## ditantalum silicide (Ta$_{2}$Si) in P6$_{2}$22
r2SCAN results
cell volume per atom: 16 Å³ per atom

## hexagonal ZnO(11-20) grown on rhombohedral La$_{4}$Ti$_{3}$O$_{12}$(10-14)
r²SCAN+rVV10 results
work of interfacial separation: 1.50 J m-2
shortest distance across the interface: 1.96 Å
interfacial dipole: 1.24 eV

## cubic CdF$_{2}$(110) on P-AuBr(001)
r²SCAN+rVV10 with HSE06 band edges results
valence band step from the substrate to the film: -3.12 eV
conduction band step from the substrate to the film: -0.400 eV

## Fm-3m CdO(100) on Cmcm Gd3NbO7(010)
r²SCAN+rVV10 results
work of interfacial separation: 0.798 J m-2
shortest distance across the interface: 2.03 Å
interfacial dipole: -1.25 eV

## cubic V$_{3}$Sn(110) grown on cubic perovskite KTaO$_{3}$(110)
r²SCAN+rVV10 results
remark: this method failed a lab check: work of separation
work of interfacial separation: 2.31 J m-2

## InP(001)–Nb interface
r²SCAN with HSE06 band edges results
remark: this method failed a lab check: a barrier's change between two contacts on one III–V crystal; this method failed a lab check: a barrier's change between two nitrides or other such compounds on Si or Ge
E$_{c}$ − E$_{F}$ at the interface: 0.343 eV
E$_{F}$ − E$_{v}$ at the interface: 0.993 eV

## hexagonal AlN(10-10) on 2H delafossite AgAlO$_{2}$(11-20)
r²SCAN+rVV10 with HSE06 band edges results
valence band step from the substrate to the film: -0.0403 eV
conduction band step from the substrate to the film: 2.73 eV

## Zr on amorphous SiO2
r²SCAN with HSE06 band edges results
remark: a learned potential made the glass; doubtful
E$_{F}$ − E$_{v}$ at the interface: 5.54 eV